Calculated properties

Cd4Zn2S5Se (P3m1), neutral Cd vacancy (site 2 of 4), 36-atom cell by DFT-r2SCAN → mean outward shift of the defect site's first shell of neighbours -0.142 Å, largest shift of a host atom 0.176 Å
orthorhombic In<sub>7</sub>NP<sub>6</sub> (Imm2), neutral V<sub>P</sub> (site 3 of 3), 28 atoms per supercell by DFT-r2SCAN → mean outward shift of the defect site's first shell of neighbours -0.200 Å, largest shift of a host atom 0.625 Å
tetragonal KAuC<sub>2</sub> (P4/mmm), neutral V<sub>Au</sub>, 32 atoms per supercell by DFT-PBEsol → mean outward shift of the defect site's first shell of neighbours -0.015 Å, largest shift of a host atom 0.117 Å
tetragonal LaRuRhAs<sub>2</sub> (I-4m2), neutral Rh<sub>La</sub>, 25 atoms per supercell by DFT-r2SCAN → mean outward shift of the defect site's first shell of neighbours 0.010 Å, largest shift of a host atom 0.177 Å
Pm2O3 (P-3m1), neutral O vacancy (6-fold site), 30-atom cell by DFT-r2SCAN → mean outward shift of the defect site's first shell of neighbours 0.062 Å, largest shift of a host atom 0.062 Å
rhombohedral Zr<sub>2</sub>VAl<sub>3</sub> (R-3m), neutral Vac<sub>Zr</sub>, 24 atoms per supercell by DFT-PBEsol → mean outward shift of the defect site's first shell of neighbours 0.016 Å, largest shift of a host atom 0.142 Å
Ti12PtIn3 (P4/mmm), neutral Pt-on-In antisite (site 2 of 2), 32-atom cell by DFT-r2SCAN → mean outward shift of the defect site's first shell of neighbours -0.052 Å, largest shift of a host atom 0.103 Å
Ta2MoSi2C5 (P3m1), neutral Ta-on-Mo antisite, 40-atom cell by DFT-r2SCAN → mean outward shift of the defect site's first shell of neighbours 0.053 Å, largest shift of a host atom 0.058 Å
Nb2Pt3S8Se2 (P-3m1), neutral Pt vacancy (next to 6 Se), 45-atom cell by rVV10 → mean outward shift of the defect site's first shell of neighbours -0.232 Å, largest shift of a host atom 0.580 Å
tetragonal neptunium diarsenide (NpAs<sub>2</sub>) (P4/nmm), neutral V<sub>As</sub> (5-fold site), 24 atoms per supercell by DFT-PBEsol → mean outward shift of the defect site's first shell of neighbours 0.013 Å, largest shift of a host atom 0.096 Å
monoclinic Pb<sub>4</sub>Sn<sub>3</sub>S<sub>4</sub>Se<sub>3</sub> (Cm), neutral V<sub>Se</sub> (site 2 of 3), 42 atoms per supercell by DFT-HSE06 → mean outward shift of the defect site's first shell of neighbours -0.177 Å, largest shift of a host atom 0.458 Å
In3Al3P5As (Pmm2), neutral P vacancy (site 3 of 5), 24-atom cell by DFT-r2SCAN → mean outward shift of the defect site's first shell of neighbours -0.080 Å, largest shift of a host atom 0.753 Å
monoclinic Pt<sub>7</sub>PdGe<sub>3</sub>Si<sub>5</sub> (Pm), neutral V<sub>Pt</sub> (next to 4 Ge, 4 Pt and 2 Si), 32 atoms per supercell by DFT-r2SCAN → mean outward shift of the defect site's first shell of neighbours -0.093 Å, largest shift of a host atom 0.267 Å
orthorhombic Sc<sub>5</sub>SbBi<sub>4</sub> (Immm), neutral V<sub>Sc</sub> (site 1 of 3), 30 atoms per supercell by DFT-r2SCAN → mean outward shift of the defect site's first shell of neighbours -0.030 Å, largest shift of a host atom 0.064 Å
Zr3PtN (Cmcm), neutral N vacancy, 30-atom cell by DFT-r2SCAN → mean outward shift of the defect site's first shell of neighbours 0.070 Å, largest shift of a host atom 0.106 Å
tetragonal Rh<sub>2</sub>AgGa<sub>2</sub> (P4/mbm), neutral V<sub>Ag</sub>, 30 atoms per supercell by DFT-r2SCAN → mean outward shift of the defect site's first shell of neighbours -0.174 Å, largest shift of a host atom 1.385 Å
CaGaSn (P63/mmc), neutral Ca vacancy (next to 6 Sn), 36-atom cell by DFT-r2SCAN → mean outward shift of the defect site's first shell of neighbours -0.050 Å, largest shift of a host atom 0.075 Å
In2Al2PAs3 (P-4m2), neutral In-on-Al antisite, 32-atom cell by DFT-HSE06 → mean outward shift of the defect site's first shell of neighbours 0.132 Å, largest shift of a host atom 0.134 Å
tetragonal RbScF<sub>2</sub>Cl<sub>2</sub> (P4/mmm), neutral V<sub>Cl</sub>, 24 atoms per supercell by DFT-r2SCAN → mean outward shift of the defect site's first shell of neighbours -0.060 Å, largest shift of a host atom 0.096 Å
tetragonal SrGd<sub>2</sub>Al<sub>2</sub>O<sub>7</sub> (I4/mmm), neutral Gd<sub>Sr</sub>, 48 atoms per supercell by DFT-PBEsol → mean outward shift of the defect site's first shell of neighbours -0.058 Å, largest shift of a host atom 0.127 Å
orthorhombic Ta<sub>3</sub>W<sub>3</sub>Mo<sub>2</sub> (Amm2), neutral Mo<sub>Ta</sub> (next to 2 Mo, 2 Ta and 4 W), 32 atoms per supercell by DFT-r2SCAN → mean outward shift of the defect site's first shell of neighbours -0.023 Å, largest shift of a host atom 0.035 Å
monoclinic HfZrTi<sub>2</sub>Si<sub>8</sub> (Pm), neutral V<sub>Si</sub> (site 6 of 8), 24 atoms per supercell by DFT-r2SCAN → mean outward shift of the defect site's first shell of neighbours -0.046 Å, largest shift of a host atom 0.273 Å
triclinic TiN<sub>3</sub>Cl<sub>3</sub> (P-1), neutral V<sub>Cl</sub> (site 2 of 3), 28 atoms per supercell by r²SCAN+D3(BJ) → mean outward shift of the defect site's first shell of neighbours 0.389 Å, largest shift of a host atom 0.475 Å
orthorhombic TlCuZrSe<sub>3</sub> (Cmcm), neutral Zr<sub>Tl</sub>, 36 atoms per supercell by DFT-r2SCAN → mean outward shift of the defect site's first shell of neighbours -0.003 Å, largest shift of a host atom 0.436 Å